1. trigonal GaInTeO6 (P321, No. 150): G₀W₀@r2SCAN, before the exciton calculated QP gap E_g (G₀W₀, no e–h interaction) 4.20 eV